Calculations on PdAlSn in R3m with GGA-PBEsol yield a DOS within ~0.2 eV of EF of 0.392 states/eV per atom and a ⟨vF⟩ of 7.034 10⁵ m/s. Calculations on BaCo2Si in P63/mmc with GGA-PBEsol yield a DOS within ~0.2 eV of EF of 1.296 states/eV per atom, a spin polarisation of the electronic states near the Fermi level of -48.50 %, a GH of 31.65 GPa, a Hill Young's modulus EH of 80.66 GPa, an elastic stiffness constant C11 of 165.6 GPa and an elastic stiffness constant C12 of 60.93 GPa.